## thermal ALD of Ru on Ru(0001) from Ru(PhEt)(chd), then O2, then CH3OH, doses: 10 Pa for 2 s then 100 Pa for 10 s then 100 Pa for 10 s, with 5 s purges, PhEt: ethylbenzene, chd: 1,3-cyclohexadiene
a mean-field microkinetic model on RPBE//rev-vdW-DF2 (worse than guessing on published processes) results
remark: this model missed its lab check; the model has no sink for the precursor's carbon, so any that stays limits growth; etching; that may be false, as this functional puts deposition too far uphill; etching may be this functional's error
net GPC (Ru, 400 °C): -1.1 atoms/nm²

## thermal ALD of RuSi on Ru/Si-terminated CsCl-type RuSi(110) from Ru(tmm)(CO)3, then SiH2I2, doses: 10 Pa for 2 s then 100 Pa for 10 s, with 5 s purges, tmm: trimethylenemethane
a mean-field microkinetic model on r2SCAN+rVV10//rev-vdW-DF2 (worse than guessing on published processes) results
remark: this model missed its lab check; the model has no sink for the precursor's carbon, so any that stays limits growth; no growth of RuSi, with solid SiC favoured; that may be false, as this functional puts deposition too far uphill
net GPC (Ru, 100 °C): 0.00 atoms/nm²
net GPC (Si, 100 °C): 0.00 atoms/nm²